(001)-oriented tetragonal LaNbO4 surface, film 11.7 angstroms in thickness / rev-vdW-DF2 (remark: doubtful: it includes the strain energy of another functional's geometry) / surface energy σ: 0.90 J/m²
(110)-oriented MnFe surface in P4/mmm, film 3.4 angstroms in thickness / PBE (remark: doubtful: it includes the strain energy of another functional's geometry) / surface energy σ: 3.33 J/m²